Formula  Space group  Case  Functional  Result
2H-CuAlO2  P63/mmc  Co substituting for Cu, 1 in 8  r2SCAN meta-GGA  lattice constant a 2.845 Å; lattice constant c 11.32 Å; mean distance from the doped site to its 2 nearest neighbours 1.854 Å; change in volume per atom 0.203 %
TaNiSi  P-62m  -  HSE06 hybrid DFT  density of states within about 0.2 eV of the Fermi level 0.406 states/eV per atom
Pt3Ag7  Pmm2  (110) surface, 4.6 Å film  DFT (PBEsol)  work function 5.07 eV
La3YCu4S4Te4  P1  -  r2SCAN meta-GGA  formation energy -1.48 eV/atom
Ba5Nb4O15  P-3m1  Ag_Nb (6-fold site), 1 out of 4  HSE06 hybrid DFT  substitution energy 13.83 eV
Sc2CrF8  C2/m  -  HSE06 hybrid DFT  volume 12.9 Å³/atom
(110)-oriented Sc4ZrRh surface  C2/m  6.3 Å thick film  r2SCAN meta-GGA  density of states within about 0.2 eV of the Fermi level 1.066 states/eV per atom
ScTaCr4  F-43m  Mo_Ta, with 25% molybdenum  HSE06 hybrid DFT  density of states within about 0.4 eV of the Fermi level 0.376 states/eV per atom